crystal & space group & case & theory & total energy with respect to the I-4m2 structure [meV atom⁻¹] \\
\hline
TiGeO4 & Cmmm & - & rigid-ion Morse (force field) & -36.98 \\
AlNbO4 & I-4m2 & relaxed from the Imm2 structure & DFT-PBEsol & 0.00 \\